Within r²SCAN, YZn2Sn [P4/mmm] is found to have an average Y Bader charge of 1.49 e, an average Zn Bader charge of -0.37 e and an average Sn Bader charge of -0.75 e.
Within r2SCAN+rVV10, Ba2SnS4 [P21/m] is found to have an average Ba Bader charge of 1.52 e, an average Sn Bader charge of 1.53 e and an average S Bader charge of -1.14 e.
Within r²SCAN, La2AgAu [Pmn2_1] is found to have an average La Bader charge of 1.37 e, an average Ag Bader charge of -1.13 e and an average Au Bader charge of -1.61 e.
Fr2LiAsS4 [Cmc2_1] was studied in r2SCAN+rVV10, where its average Fr Bader charge equals 0.83 e, its average Li Bader charge equals 0.89 e, its average As Bader charge equals 1.23 e and its average S Bader charge equals -0.95 e.
Within r2SCAN+rVV10, Ba2SbSe3 [Immm] is found to have an average Ba Bader charge of 1.45 e, an average Sb Bader charge of 0.59 e and an average Se Bader charge of -1.16 e.
Hf3CoGa3 [C2/m] was studied in r²SCAN, where its average Hf Bader charge equals 1.45 e, its average Co Bader charge equals -1.02 e and its average Ga Bader charge equals -1.11 e.
Within r²SCAN, WC-type molybdenum mononitride [P-6m2] is found to have an average Mo Bader charge of 1.40 e and an average N Bader charge of -1.40 e.
C12H24Cl2CuMn2N4O8 [P-1] was studied in r2SCAN+rVV10, where its average Cl Bader charge equals -0.75 e.
Within r2SCAN+rVV10, CsErSe2 [R-3m] is found to have an average Cs Bader charge of 0.77 e, an average Er Bader charge of 1.91 e and an average Se Bader charge of -1.34 e.
Sr2AuGa3 [P-6m2] was studied in r²SCAN, where its average Sr Bader charge equals 1.40 e, its average Au Bader charge equals -1.29 e and its average Ga Bader charge equals -0.50 e.
Within r2SCAN+U, Cs3Li2NpBr9 [P-3m1] is found to have an average Cs Bader charge of 0.87 e, an average Li Bader charge of 0.91 e, an average Np Bader charge of 2.16 e and an average Br Bader charge of -0.73 e.
Within r²SCAN, BaPd2H4 [I4_1/a] is found to have an average Ba Bader charge of 1.38 e, an average Pd Bader charge of -0.08 e and an average H Bader charge of -0.31 e.
RhB (rhodium monoboride) [Pnma] was studied in r²SCAN, where its average Rh Bader charge equals -0.05 e and its average B Bader charge equals 0.05 e.
Within r²SCAN, Ag2MgP2S6 [C2/c] is found to have an average Ag Bader charge of 0.43 e, an average Mg Bader charge of 1.70 e, an average P Bader charge of 1.24 e and an average S Bader charge of -0.84 e.
SrTiTeO6 [P-31c] was studied in r²SCAN, where its average Sr Bader charge equals 1.72 e, its average Ti Bader charge equals 2.35 e, its average Te Bader charge equals 3.44 e and its average O Bader charge equals -1.25 e.
Within r²SCAN, Sc2Au3Al5 [Cmc2_1] is found to have an average Sc Bader charge of 1.56 e, an average Au Bader charge of -3.46 e and an average Al Bader charge of 1.45 e.
Zr5AgPb3 [P63/mcm] was studied in r²SCAN, where its average Zr Bader charge equals 1.12 e, its average Ag Bader charge equals -1.03 e and its average Pb Bader charge equals -1.52 e.
YGa6Al [P4/mmm] was studied in r²SCAN, where its average Y Bader charge equals 1.51 e, its average Ga Bader charge equals -0.38 e and its average Al Bader charge equals 0.80 e.
Nb3W2Mo [Imma] was studied in r²SCAN, where its average Nb Bader charge equals 0.65 e, its average W Bader charge equals -0.73 e and its average Mo Bader charge equals -0.48 e.
Within r2SCAN+rVV10, C15H14N2O2 [P-1] is found to have an average C Bader charge of 0.15 e, an average H Bader charge of 0.13 e, an average O Bader charge of -1.02 e and an average N Bader charge of -0.98 e.
Within r²SCAN, TiRh4Zn2In [P4/mmm] is found to have an average Ti Bader charge of 1.56 e, an average Rh Bader charge of -0.75 e, an average Zn Bader charge of 0.38 e and an average In Bader charge of 0.68 e.
Within r2SCAN+U+rVV10, FeBr2·4H2O [P21/c] is found to have an average Fe Bader charge of 1.48 e, an average O Bader charge of -1.24 e, an average H Bader charge of 0.61 e and an average Br Bader charge of -0.70 e.
Nb5S4 [I4/m] was studied in r²SCAN, where its average Nb Bader charge equals 0.97 e and its average S Bader charge equals -1.22 e.
Within r2SCAN+rVV10, Ag2AsSe2S [Cmc21] is found to have an average Ag Bader charge of 0.36 e, an average As Bader charge of 0.71 e, an average Se Bader charge of -0.43 e and an average S Bader charge of -0.58 e.